Computed values

ferroelectric o-phase (Pca21) HfO₂ (001) layer between two grounded W (110) contacts, 8 cation planes thick, bcc W strained to fit the film, abrupt single-domain model, polarization counted from cubic fluorite, with 1/2 O added and 1/2 H added for each outermost cation at its top interface, polarized toward the top interface, planes counted from the interface that the polarization points away from by r2SCAN+rVV10 (remark: not checked against measurements) => polar cation–anion offset (out of plane, cation plane no. 8) 0.31 Å